DFT results

1. In3Al2As5 (R3m, rhombohedral), Hg replacing In (site 2 of 3), 1 in 12: DFT-PBEsol (remark: doubtful: the moment doesn't fit the electron count, so bands are partly filled on this k-mesh) net magnetic moment of the simulation cell (spin only) 0.553 μB, highest spin magnetic moment among all atomic sites 0.059 μB
2. InAl5P6 (P3m1), neutral P vacancy (site 2 of 6), 48-atom cell, from the pure elements: DFT-PBEsol formation energy 3.9 eV
3. LaMgSi (I4_1md, tetragonal), (110) facet, 6.1 Å film: DFT (LDA) average nearest-neighbor distance 2.736 Å, vertical distance between the film's topmost and bottommost nuclei 4.639 Å, shortest interatomic distance d_min 2.583 Å
4. YLu3Ni4Sb4 (P-43m, cubic): PET-OMat-S (machine-learned potential) V/N 21 A^3/atom
5. Zr3N2 (R-3c, rhombohedral), (0001) facet, 10.5 Å film: DFT-PBE electron work function 4.4 eV
6. zinc-blende SiGe (F-43m), (110) surface, 3.9 Å film, hydrogen-capped: DFT-PBE surface formation energy with respect to the bulk and H2 molecules 0.217 J m⁻²
7. PtCuAl4 (Cmme), (110) surface, 6.6 Å film: DFT-PBEsol electronic density of states near the Fermi level (within about 0.2 eV) 0.385 states/eV per atom
8. InSe (R3m, rhombohedral), atomically thin sheet, 3 layers: PBE0@PBE valence band maximum below the vacuum level 6.1 eV